{"compound": "HfTa7Ge8As7Se", "space_group": "P4mm, tetragonal", "method": "DFT-r2SCAN", "mass density [g/cm3]": 10.60, "E_compound − E_competing phases [meV per atom]": 44, "cohesive energy (E_coh) [eV atom⁻¹]": 5.28, "N(EF) [per eV per atom]": 0.25}
{"compound": "LaZrN2", "space_group": "Fd-3m, cubic", "method": "DFT-r2SCAN", "mass density [g/cm3]": 7.29, "E_compound − E_competing phases [meV per atom]": 26, "cohesive energy (E_coh) [eV atom⁻¹]": 6.53, "N(EF) [per eV per atom]": 0.21}
{"compound": "Li3Lu6Ag3Mg20S32", "space_group": "R32", "method": "DFT-r2SCAN", "heat of formation [eV atom⁻¹]": -1.7}
{"compound": "ZnTaNbO6", "space_group": "Pbcn, orthorhombic", "method": "DFT-HSE06", "remark": "without LO-TO splitting", "ω_max(Γ) [cm-1]": 911}
{"compound": "VO2(B)", "space_group": "C2/m", "method": "DFT-r2SCAN", "heat of formation [eV atom⁻¹]": -2.6, "expt.": "VO2 (P21/c): formation enthalpy = -716.1 kJ/mol, or -2.474 eV/atom (298 K)"}
{"compound": "InSb10Te", "space_group": "P3m1, trigonal", "method": "r2SCAN+rVV10", "heat of formation [eV atom⁻¹]": -0.1}
{"compound": "WC-type NbN", "space_group": "P-6m2", "system": "(30-31) surface", "method": "DFT-r2SCAN", "surface energy σ [J m⁻²]": 2.9}
{"compound": "TlYS2", "space_group": "R-3m, rhombohedral", "method": "r2SCAN+rVV10", "mass density [g/cm3]": 5.75, "E_compound − E_competing phases [meV per atom]": -40, "cohesive energy (E_coh) [eV atom⁻¹]": 4.94}